Calculated properties

## magnesium zinc telluride MgZn2Te3 (Cm)
optB88-vdW results
calculated width of the largest electronic gap close to EF: 1.211 eV
calculated E_gap (HOMO-LUMO): 1.211 eV

## In2AlNSb2 (I-4m2), (100) surface, 6.2 Å film
GGA-PBEsol results
DOS near EF (about ±0.2 eV): 0.196 states/eV per atom

## GaAlN2 (P3m1), (11-20) surface, 9.4 Å film
RPBE results
electron affinity (EA): 3.24 eV

## magnesium cadmium zinc oxide MgCdZn2O4 (Amm2), silver on the cadmium site (Ag_Cd), sublattice concentration 1/4
HSE06@PBE results
remark: doubtful
calculated width of the largest electronic gap close to EF: 1.270 eV

## HfTi3 (P63/mmc)
r2SCAN meta-GGA results
cell length a: 6.025 angstrom
lattice constant c: 4.724 angstrom
mass density: 7.203 g/cm3
mean NN distance: 2.918 angstrom
separation of the closest pair of atoms: 2.902 angstrom

## tantalum niobium carbide TaNbC2 (P4/mmm), chromium on the niobium site (Cr_Nb), sublattice concentration 1/8
GGA-PBEsol results
DOS near EF (about ±0.4 eV): 0.372 states/eV per atom
spin polarization ratio near the Fermi energy: 7.92 %
total magnetic moment per cell: 1.499 Bohr magnetons
maximum atom-resolved spin moment: 1.778 Bohr magnetons

## zinc-blende ZnSe (F-43m), (110) surface, 6.0 Å film
GGA-PBE results
remark: doubtful: it includes the strain energy of another functional's geometry
surface energy per unit area: 0.42 J/m2
lab value: surface energy = 0.6 J/m² ((110) face, fracture energy, fracture experiments)

## Mg2ZnCl6 (C2/m), sheet, 1 layer
PBE+D3 results
cleavage energy: 0.22 J/m2

## Y3Sc3FeSbP (Pm)
GGA-PBEsol results
formation enthalpy: -0.68 eV atom⁻¹

## alpha-nickel(II) sulfide(10-10) surface (P63/mmc), t_film = 11.9 Å
WC results
remark: doubtful: it includes the strain energy of another functional's geometry
surface energy per unit area: 0.69 J/m2

## V-Fe-Pd-Ni compound VFePd3Ni3 (P-4m2)
vdW-DF-cx results
DOS near EF (about ±0.4 eV): 0.985 states/eV per atom
spin polarization ratio near the Fermi energy: -14.20 %
maximum atom-resolved spin moment: 3.055 Bohr magnetons

## MoWTe4 (P-1), neutral Te vacancy (site 3 of 4), 24-atom cell, from the pure elements
optB88-vdW results
remark: doubtful: it includes the strain energy of another functional's geometry
formation enthalpy: 2.83 eV

## Sc2TiRu3 (P-3m1)
PET-OMat-S (machine-learned potential) results
shear sound speed (polycrystalline): 2.853 km s⁻¹
Debye temperature from elastic wave velocities: 379.2 K

## Au-Ga compound AuGa, slab model of the (001) surface, approx. thickness 13 Å, Zn instead of the outermost Ga
RPBE results
DOS near EF (about ±0.2 eV): 0.288 states/eV per atom

## Ga2AlPSb2 (P3m1), neutral aluminum-site vacancy (V_Al), 24-atom cell, chemical potentials of the pure elements
SevenNet-0 (machine-learned potential) results
formation enthalpy: 1.05 eV

## magnesium aluminum tantalum oxide Mg2AlTaO6 (Fm-3m)
GGA-PBE results
remark: doubtful
hole effective mass mh* harmonically averaged over directions: 1.431 m0

## Pb2STe(11-20) surface (R-3m), t_film = 8.7 Å
GGA-PBEsol results
electron affinity (EA): 3.68 eV

## tantalum rhenium sulfide TaReS4 (Pm), nanosheet, 3 ML
HSEsol results
calculated bandgap: 1.25 eV

## BeFeCoSi (F-43m), (110) surface, 9.4 Å film
GGA-PBE results
remark: doubtful
DOS near EF (about ±0.2 eV): 0.718 states/eV per atom

## In2GaTe4 (P3m1), sheet, 2 layers
PBE+D3(BJ) results
cleavage energy: 0.35 J/m2

## Ta-Co compound TaCo2 (R-3m), neutral tantalum on the cobalt site (Ta_Co) (site 1 of 2), (111)-oriented, in-plane biaxial strain of +1%, supercell size 24 atoms
GGA-PBEsol results
mean outward relaxation of the nearest neighbours around the defect: 0.035 angstrom
largest displacement magnitude among host-lattice atoms: 0.112 angstrom

## calcium magnesium hafnium phosphide CaMgHf2P4 (P4/mmm), neutral magnesium on the hafnium site (Mg_Hf), 64-atom supercell
GGA-PBE results
DOS near EF (about ±0.4 eV): 0.293 states/eV per atom

## hexagonal rhenium diboride, aluminum on the boron site (Al_B), sublattice concentration 1/16
DFT-LDA results
remark: doubtful: it includes the strain energy of another functional's geometry
substitution energy: 3.49 eV

## PbSnSTe(11-20) surface (R3m), t_film = 8.6 Å
GGA-PBEsol results
ionization energy: 4.53 eV